According to HSE06 with spin-orbit coupling where it matters, at 300 K, InAuHf (F-43m) (carriers: electrons) has an electron density-of-states effective mass (HSE06) of 0.95 m0.